Computed values

- F-43m TaRuSb(100) on Pm-3m RbMnF3(100): r2SCAN+rVV10 interfacial work of separation 0.995 J/m^2, shortest distance across the interface 2.21 Å, dipole-induced potential shift at the interface 0.190 eV